Computed values

interstitial carbon in an a-Al₂O₃ stack contacted on both sides by TiN(001) electrodes, with an O excess of 5.2 nm⁻², 1.9 Å from the electrode's outer plane at interface 1, 8.6×10¹³ per cm² / LAK (remark: one site in one model) / defect-induced gain in Bader electrons of the electrode: 0.68 / atoms-in-molecules (AIM) net charge on the carbon atom: 1.03 e
rutile germanium oxide (P4₂/mnm), Ru_Ge, charge +1, spin 3/2, about D2h symmetry, nucleus: Ge with 6 O at 1.87 to 1.95 Å, 3.48 Å from the atom with the most spin, mean of 4 alike / PBEsol on HSE06 geometries (remark: not a gapped ground state in this method) / spin density integrated over the atom's Voronoi cell: 0.003 electrons
α-cristobalite SiO2(101) with 4.9 F per nm², ligand transfer F* + Htfac → tfac* + HF (tfac = trifluoroacetylacetonate), which hands tfac to a top Si atom (originally bonded to 3 O and 1 F), 1.63 nm² cell / r²SCAN+rVV10 (remark: the product has a lower form) / zero-point contribution to the reaction energy with reactants and products both at infinite separation: -0.10 eV
conversion of adsorbed CH₃OH to adsorbed CH₂OH plus adsorbed hydrogen on Ru(0001) covered beforehand by 1.3 hfac per nm², 1.59 nm² cell, hfac: hexafluoroacetylacetonate / harmonic transition-state theory on rev-vdW-DF2 (remark: this method missed its lab check on clean surfaces' barriers; any barrier to entering the layer is left out) / log₁₀ of the reaction probability per gas-surface collision at 300 °C, without blocking by the layer: -0.4
H-saturated Ge(100)-2×1 (two H per dimer, one on each Ge), band of the C-H stretch of CH3 bonded to N (the lower in wavenumber of 2 such; one mode per cell) at the reacting site after the step Ge-H* + Hf(NEtMe)4 → Ge-NEtMe* + HfH(NEtMe)3, 1.3 nm² cell / rev-vdW-DF2 (remark: the product may have lower forms) / band position (harmonic approximation): 2844 cm-1
vitreous Al₂SiO₅, one Kr atom, at one cell's lowest site, centred 2.55 Å from the nearest atom of the undisturbed glass, closest contact Kr to O 2.78 Å, at rest / r²SCAN+rVV10 (remark: a learned potential made the glass) / highest harmonic frequency from the guest-only partial Hessian: 160 cm-1 / 2nd highest harmonic frequency from the guest-only partial Hessian: 90 cm-1 / 3rd largest harmonic wavenumber of the guest species with the host immobilized: 60 cm-1
amorphous In-Zn oxide (In:Zn = 1:5), O atom (bonded to 1 In and 3 Zn; 3.43 Å from the defect) at interstitial H (charge +1; as a hydroxyl; nearest metals Zn at 2.4 Å, Zn at 2.5 Å, Zn at 2.5 Å, Zn at 2.6 Å and Zn at 2.6 Å) / r²SCAN (remark: not checked against measurements; a learned potential made the glass; includes a lasting rearrangement of the glass; without the cell's charged background, about 0.2 eV higher per unit of positive charge; with the core hole its sign may differ) / O 1s binding energy shift without final-state effects, relative to the O average in the defect-free film: -0.27 eV / defect-induced initial-state shift in the O 1s binding energy of the same atom: -0.01 eV
Si(110) with a monolayer of F (one on each outermost Si atom), etch step (*Si)(*SiF)2SiF + F2(g) → (*Si)(*SiF)SiF2 + *SiF2 (F2 breaking the Si-Si chain bond), 1.25 nm² cell / transition-state theory on HSE06-D3(BJ)//r²SCAN+rVV10 with a CCSD(T) cluster correction (remark: r2SCAN+rVV10 missed its lab check on barriers; a lower path may exist; for an etchant aimed at that atom, though a free one may go elsewhere) / base-10 logarithm of the reaction rate in s⁻¹ per unoccupied site, starting from the gaseous reactant at 1 Torr and 25 °C: -2.4 / base-10 logarithm of the reaction rate in s⁻¹ per unoccupied site, starting from the gaseous reactant at 1 Torr and 250 °C: 0.1 / base-10 logarithm of the reaction rate in s⁻¹ per unoccupied site, starting from the gaseous reactant at 1 Torr and 600 °C: 1.6
α-Al2O3 (R-3c), C on O's site, net spin 0 μB at charge +6 and 1 μB at charge +5, in a metastable form at charge +6 / HSE06 (remark: it has rearranged away from the named sites; one charge is never the lowest (negative U); the same atoms are lower as another defect; an unsure charge correction) / ΔQ (+6/+5): 2.01 amu^½ Å / largest single-atom relaxation between charge states +6 and +5: 0.31 angstrom
an interstitial O2 molecule in amorphous In-Ga-Zn oxide (In:Ga:Zn = 4:2:3), at a site beside a void where it rests at charge 0 as a triplet O2 molecule, with O bonded to Zn at 2.32 Å, Zn at 2.37 Å, and O bonded to Zn at 2.23 Å / HSE06 (remark: a learned potential made the glass; not checked against measurements, and a related check on crystals missed; one site in one model; includes a lasting rearrangement of the glass) / (2-/-) level's depth below the conduction band minimum: 0.25 eV
otherwise clean AlSb(110), reaction H* → H(g) (desorption of a radical) at a surface Al atom, a neighbouring Sb bears nothing, 1.61 nm² cell / r²SCAN+rVV10 (remark: not checked against measurements) / energy of desorption: 1.94 eV
bare monoclinic HfO2(-111), band of the symmetric C-H stretch of CH3 bonded to Si (the lower in wavenumber of 2 such; one mode per cell) at the reacting site after the step SiMe3Cl → SiMe3* + Cl*, 1.3 nm² cell / PBEsol (remark: not checked against measurements; the product may have lower forms; rough, from few k-points) / infrared intensity per cell, sum of the two in-plane polarizations: 4.2 km/mol
initially bare Ir(100), after adsorbing 6.8 I per nm², reaction I(g) → I(surface), 1.18 nm² cell / r²SCAN+rVV10 (remark: this method missed its lab check) / average ΔE of reaction over the coverage range from zero to the present coverage: -3.18 eV
bare (0001)-oriented slab of hexagonal La₂O₃, N atom (bonded to 2 H and C, and to La of the surface; donating 2 H bonds to O) of intact adsorbed aniline, coverage 0.83 per nm² / HSE06 ΔSCF on r²SCAN+rVV10 geometries (remark: not checked against measurements; a little less sure, as it converged slowly) / N 1s binding energy shift relative to N bonded to 2 H and C in gas-phase aniline: -1.15 eV
amorphous indium-zinc oxide (1:3 In:Zn), O atom (of those within 4 Å) whose 1s level changes most at an O vacancy holding one H (charge -1; with two electrons trapped on metals) / LAK ΔSCF on r²SCAN geometries (remark: not checked against measurements; a learned potential made the glass; most sites may ionize in a larger cell; some sites aren't minima in HSE06; some sites include a lasting rearrangement of the glass; most sites are probably less stable than at charge +1) / 1σ spread of the O 1s core-level binding-energy shift over 27 sites: 0.57 eV
fluorinated rutile SnO₂ (110) facet with 9.3 × 10¹⁴ F atoms/cm², top Sn atom (originally bonded to 5 O and 1 F) carrying 1 N2H4, 1.29 nm² cell / r²SCAN+rVV10 (remark: a state may be metastable; sensitive to the slab's thickness) / atoms-in-molecules (AIM) Bader charge of Sn: 2.51 e / total Bader charge of the ligands: 0.31 e / Δz of the Sn atom (positive outward): -0.07 angstrom / shortest surface bond of the Sn atom: 2.05 angstrom / number of surface bonds retained by the Sn atom: 5